{"compound": "(101)-oriented alpha-cristobalite SiO2 with 4.9 Q3 Si-OH surface sites per nm²", "system": "band of the twist of CH2 bonded to C and Mo (mixed with the rock of CH3 bonded to C; one mode per cell) at the reacting site after the step O-MoCl4* + AlEt3 → O-MoEtCl3* + AlEt2Cl (earlier: MoCl5 binds at O-H and loses Cl as HCl), 1.6 nm² cell", "method": "rev-vdW-DF2", "remark": "not checked against measurements; the product may have lower forms", "per-cell infrared absorption intensity for light polarized normal to the surface [km/mol]": 0.0}
{"compound": "Si(110):H with one H on every atop site", "system": "band of the bend of SiH bonded to three Si (24 modes per cell), 1.3 nm² cell", "method": "rev-vdW-DF2", "remark": "not checked against measurements", "per-cell infrared absorption intensity for light polarized normal to the surface [km/mol]": 16}
{"compound": "β-Si3N4(0001) with NH2 and NH coverages of 6.0 and 6.0 nm⁻²", "system": "band of the bend of NH bonded to two Si (the 3rd highest in wavenumber of 3 such; one mode per cell) at the reacting site after the step N-H* + HfBr4 → N-HfBr3* + HBr, 1.5 nm² cell", "method": "rev-vdW-DF2", "remark": "not checked against measurements; the product may have lower forms", "per-cell infrared absorption intensity for light polarized normal to the surface [km/mol]": 2.6}
{"compound": "hydroxylated (-111) surface of monoclinic HfO2 with 2.3 terminal OH/nm² and 2.3 bridging OH/nm²", "system": "band of the Hf-O stretch of OH bonded to two Hf (mixed with the bend of OH bonded to two Hf; the higher in wavenumber of 2 such; one mode per cell) at the reacting site before the step O-HfCl3* + H2O → O-HfCl2(OH)* + HCl (earlier: HfCl4 binds at O-H and loses Cl as HCl), 1.3 nm² cell", "method": "DFT-PBEsol", "remark": "not checked against measurements; less sure, as it couples to atoms that were held", "per-cell infrared absorption intensity for light polarized normal to the surface [km/mol]": 0.4}